Calculated properties

Calculations on an argon interstitial defect in cubic titanium carbide (TiC) (Fm-3m) (Ar replaces C and the displaced C goes off-lattice (lowest-energy site), 6 Ti/4 C neighbours, vs. Ar gas) with r2SCAN meta-GGA (remark: not checked against measurements; the lowest interstitial has a host atom off its site, which may take a high barrier to reach) yield a heat of solution without zero-point correction of 9.39 eV and a ZPE-corrected solution energy of 9.45 eV.
With PBEsol on r²SCAN geometries, we obtain for an extra Ir atom in amorphous Nb2O5 (charge +3, Fermi level at mid-gap, mean over cells' lowest sites) (remark: not checked against measurements; a learned potential made the glass; the glass settled further in some cells) an incorporation energy with respect to bulk Ir of 0.82 eV and an E_sol (ref. free Ir atom) of -7.56 eV.